At the HSE06 hybrid DFT level, O-deficient site (V_O) with added N close to the a-Al2O3/a-InGaZnO4 interface (0.4 Å into the amorphous Al2O3 from interface 2) (remark: one site in one model; includes a wider rearrangement of the stack; an unsure charge correction; a lower structure may be missing; not checked against measurements) shows a N binding energy at fixed charge state q = +2 (free-atom reference, positive = bound) of 2.23 eV, an energy gain on capture of a free N atom (positive if bound), Fermi level at the a-InGaZnO4 valence band maximum of 5.99 eV, a detachment energy of nitrogen as a free atom when the Fermi level lies at midgap of amorphous InGaZnO4 of 3.37 eV and a binding energy of N relative to a free N atom (positive if bound), Fermi level at the CBM of amorphous InGaZnO4 of 4.15 eV.

At the r2SCAN meta-GGA level, O-deficient site (V_O) with added N close to the a-HfO2/a-InGa3Zn2O8 interface (0.1 Å into the amorphous HfO2 from interface 2) (remark: one site in one model; the defect moves or rebonds away from this site; a lower structure may be missing; includes a wider rearrangement of the stack; not checked against measurements) shows a N binding energy at fixed charge state q = +2 (free-atom reference, positive = bound) of 1.69 eV.

At the HSE06 hybrid DFT level, defect complex of an oxygen vacancy and an added nitrogen atom near the a-SiO2/a-InGaZnO4 heterointerface (model 2) (1.3 Å into the amorphous InGaZnO4 from interface 2) (remark: one site in one model; a lower structure may be missing; the passivant doesn't stay bonded at the defect; includes a wider rearrangement of the stack; an unsure charge correction; not checked against measurements) shows an energy gain on capture of a free N atom (positive if bound), Fermi level at the a-InGaZnO4 valence band maximum of 5.15 eV.

At the r2SCAN meta-GGA level, O-deficient site (V_O) with added N close to the a-Al2O3/a-InGa3Zn2O8 interface (1.1 Å into the amorphous InGa3Zn2O8 from interface 1) (remark: one site in one model; a lower structure may be missing; includes a wider rearrangement of the stack; not checked against measurements) shows a N binding energy at fixed charge state q = +2 (free-atom reference, positive = bound) of 2.35 eV and a detachment energy of nitrogen as a free atom when the Fermi level lies at midgap of amorphous InGa3Zn2O8 of 2.58 eV.

At the HSE06 hybrid DFT level, an O vacancy with added N near the interface of amorphous HfO2 on amorphous In3GaZn2O8 (0.1 Å into the amorphous HfO2 from interface 1) (remark: one site in one model; a lower structure may be missing; includes a wider rearrangement of the stack; not checked against measurements) shows an energy gain on capture of a free N atom (positive if bound), Fermi level at the a-In3GaZn2O8 valence band maximum of 4.98 eV and a detachment energy of nitrogen as a free atom when the Fermi level lies at midgap of amorphous In3GaZn2O8 of 2.72 eV.

According to HSE06 hybrid DFT, O-deficient site (V_O) with added N close to the a-Al2O3/a-InGaZn4O7 interface (1.9 Å into the amorphous Al2O3 from interface 1) (remark: one site in one model; not checked against measurements) has a N binding energy at fixed charge state q = 0 (free-atom reference, positive = bound) of 5.46 eV.